Computed values

According to vdW-DF-cx, Al2Cl5F (space group I4/mmm, #139) (remark: doubtful: it includes the strain energy of another functional's geometry) has a mixing energy relative to AlF3 and AlCl3 in the Pm-3m structure of 72.06 meV per atom.

According to PW91, Al2Cl3F3 (space group Fmmm) (remark: doubtful: it includes the strain energy of another functional's geometry) has a mixing energy relative to AlF3 and AlCl3 in the Pm-3m structure of 80.53 meV per atom.